Simulation summary

antiparallel bilayer of SnS2 on H-MoTe2 in AbA CbA stacking, sites lettered from the bottom, anions in capitals, strained to a common lattice / optB86b-vdW (remark: not checked against measurements; sensitive to the choice of valence shells) / energy relative to AbA BaC stacking: 6.96 meV per unit cell / distance from the top atomic plane of the lower layer to the bottom atomic plane of the upper layer: 3.146 angstrom